Simulation summary

Q: What does DFT-r2SCAN give for TlVF6 [#148]?
A: The volume per atom is 15.9 A^3/atom.

Task: estimate the r2SCAN+rVV10 result for Pd2ZrO6 [P-31m].
Answer: volume per atom 11.2 A^3/atom

Task: estimate the DFT-PBE result for Eu2O2H [#160].
Answer: volume per atom 15.6 A^3/atom

Q: What does DFT-PBE give for RbCr2O4 [#11]?
A: The volume per atom is 14.3 A^3/atom.